DFT results

Compound	Case	Method	Remark	Lower bound of log10 of the TiN(100)-to-Si₃N₄ uptake-rate ratio at 150 °C	Lower bound of log10 of the TiN(100)-to-Si₃N₄ uptake-rate ratio at 250 °C	Lower bound of log10 of the TiN(100)-to-Si₃N₄ uptake-rate ratio at 350 °C	Upper bound of the log10 uptake-rate ratio of TiN(100) to Si₃N₄ at 150 °C	Upper bound of the log10 uptake-rate ratio of TiN(100) to Si₃N₄ at 250 °C	Upper bound of the log10 uptake-rate ratio of TiN(100) to Si₃N₄ at 350 °C
bare TiN(100) versus amorphous Si3N4 with 4.3 NH2 and 4.3 NH per nm²	initial uptake of tricarbonyl(2,3-dimethylbutadiene)ruthenium after the inhibitor trimethoxy(propyl)silane (100 Pa; a layer with a one-molecule gap in each cell wherever it stays), precursor at 10 Pa	transition-state theory on rev-vdW-DF2//r²SCAN+rVV10 (no better than guessing on published processes)	this method missed its lab check on sticking probabilities; first steps on ideal surfaces, not a film's selectivity; one patch of a glass that a learned potential made; the limits are for a further step that takes 1 s or no time; the slab has a lower form; this approach missed its lab check on selectivity	15.7	12.1	9.7	17.1	13.4	10.9